* ZnAg₂Ba₆ [No. 69]: r2SCAN+rVV10 N(EF) 0.97 per eV per atom
* Rh₃Ni₂Ca₂B₄ [No. 69]: DFT (r2SCAN) N(EF) 0.33 per eV per atom
* GaY₆Te₃Se₂ [No. 12]: r2SCAN+rVV10 N(EF) 0.39 per eV per atom
* Pb₃Ba₅Cl [No. 12]: DFT (r2SCAN) N(EF) 0.11 per eV per atom
* Mg4Pt2Ag3 [C2/m]: DFT (r2SCAN) N(EF) 0.31 per eV per atom
* Rb4FeSe4 [P42/nmc]: r2SCAN+rVV10 N(EF) 0.26 per eV per atom
* AuRhTa [No. 44]: DFT (r2SCAN) N(EF) 0.41 per eV per atom
* Ti2SbS6 [C2/m]: r2SCAN+rVV10 N(EF) 0.23 per eV per atom
* Ni₁₄FeTi [No. 123]: DFT (r2SCAN) N(EF) 1.13 per eV per atom
* GaCu₃Ca₂Sr₂O₉ [No. 46]: DFT (r2SCAN) N(EF) 0.16 per eV per atom
* Sr2Ca2Bi2Cu3O10 [I4/mmm]: r2SCAN+U N(EF) 0.11 per eV per atom
* TlSc [No. 123]: DFT (r2SCAN) N(EF) 0.59 per eV per atom
* ZnCoLa₄ [No. 216]: DFT (r2SCAN) N(EF) 0.84 per eV per atom
* Rh2VIn [P4/mmm]: DFT (r2SCAN) N(EF) 0.50 per eV per atom
* Mg₅Ca₃ [No. 65]: DFT (r2SCAN) N(EF) 0.66 per eV per atom
* Ga₄ZnIr₃Ca₂ [No. 115]: DFT (r2SCAN) N(EF) 0.46 per eV per atom
* Mo₃Ti₂Si₄ [No. 62]: DFT (r2SCAN) N(EF) 0.59 per eV per atom
* Zn₆CuPt₂ [No. 12]: DFT (r2SCAN) N(EF) 0.26 per eV per atom
* Ca2CoSi [Fmm2]: r2SCAN+rVV10 N(EF) 0.76 per eV per atom
* GaPtPdNi [No. 216]: DFT (r2SCAN) N(EF) 0.60 per eV per atom
* Ru₄Hf₃Sc [No. 47]: DFT (r2SCAN) N(EF) 0.22 per eV per atom
* SrAg2GaGe [I4mm]: DFT (r2SCAN) N(EF) 0.37 per eV per atom
* Y6IrCl10 [P-1]: r2SCAN+rVV10 N(EF) 0.094 per eV per atom
* TiNiB3 [Cmcm]: DFT (r2SCAN) N(EF) 0.32 per eV per atom